{"compound": "hexagonal In₂GaAlSe₆", "space_group": "P6̄m2", "system": "at 1 GPa", "method": "PET-MAD-S 1.6+D3(BJ) (machine-learned potential)", "V/N [Å³/atom]": 24}
{"compound": "rhombohedral PbTiN₂", "space_group": "R3̄m", "system": "at 6 GPa", "method": "PBE", "V/N [Å³/atom]": 13}